Calculated properties

- half-Heusler ZrRhBi(110), top layer ZrRhBi, then ZrRhBi: r2SCAN meta-GGA energy of occupied surface states above the valence band maximum 0.14 eV, unoccupied surface-state position below the conduction band edge 0.71 eV, isotropic surface stress f (tensile positive) 1.6 N/m
- B20-type MnGe(111), top layer Ge, then 3 Mn and, on the other side, top layer Mn, then 3 Ge: r2SCAN meta-GGA average surface energy 1.15 J/m², mean tensile surface stress averaged over in-plane directions 0.6 N/m
- MnFeSi [P-62m], (10-10) surface, ending in Mn over Si: r2SCAN meta-GGA vertical relaxation of surface manganese (negative towards the centre of the slab) -0.09 angstrom
- (Mg0.738Mn0.262)2Si [No. 225], randomly mixed alloy: r2SCAN meta-GGA ΔH_mix 41.8 meV/atom, Ω (regular solution model) 0.324 eV per shared site, density 2.55 g/cm³, V/V_Vegard − 1 1.1 %
- monoclinic HfO2, Ca incorporated on the Hf sublattice paired with a F interstitial defect (Ca_Hf–F_i): HSE06 hybrid DFT (remark: Ca_Hf–F_i can rearrange into a lower defect) metastable trap level E_t − E_v (3-/2-) 1.92 eV, metastable trap depth E_c − E_t (3-/2-) 3.77 eV
- InAlTe3 [No. 9], Te-on-In antisite (Te_In): DD-RSH-CAM (remark: further charges may be stable) trap level E_t − E_v (3-/-) 1.51 eV, trap depth E_c − E_t (3-/-) 0.32 eV
- β-Nb2C(10-11), top layer Nb, then Nb and C: r2SCAN meta-GGA E_surf 2.81 J/m²
- MgAl4O7(001) [No. 15], top layer O, then 2 O: r2SCAN meta-GGA E_surf 1.37 J/m²
- Y4C7(001) [No. 14], top layer Y, then Y: r2SCAN meta-GGA E_surf 1.74 J/m²
- BaTe2O6 [No. 63], H interstitial defect (H_i), in the growth that favours it most: r²SCAN with HSE06 band edges (remark: further charges may be stable) formation energy with the Fermi level at midgap 0.02 eV
- CaMgSbI [No. 166]: r²SCAN+rVV10 electron affinity of the monolayer 3.57 eV, geometric thickness of one layer (without vdW radii) 11.01 angstrom, single-layer strain on separation from the parent crystal 0.0 %, interlayer spacing in the crystal 14.40 angstrom, shortest interlayer contact distance d_min 4.32 angstrom
- MgAl2SiN4(102) [No. 121], top layer 2 N, then MgAl2Si, from the bulk band edges: r2SCAN meta-GGA electron affinity χ 2.27 eV